Simulation summary

When Pt2AlSbO8 (Imm2) is calculated with a learned potential, at 300 K with vibrations, on a structure that the potential relaxed and DFT didn't, the vibrationally corrected equilibrium volume at room temperature (machine learning interatomic potential) is 10.43 A^3/atom.
We ran a learned potential, at 300 K with vibrations, on a structure that the potential relaxed and DFT didn't on LaTeBr (P4/nmm) and found that its vibrationally corrected equilibrium volume at room temperature (machine learning interatomic potential) is 30.17 A^3/atom.
When Ba2Pb (Pnma) is calculated with a learned potential, at 300 K with vibrations, on a structure that the potential relaxed and DFT didn't, the vibrationally corrected equilibrium volume at room temperature (machine learning interatomic potential) is 43.74 A^3/atom.
When NaAgS (Cmcm) is calculated with a learned potential, at 300 K with vibrations, on a structure that the potential relaxed and DFT didn't, the vibrationally corrected equilibrium volume at room temperature (machine learning interatomic potential) is 21.17 A^3/atom.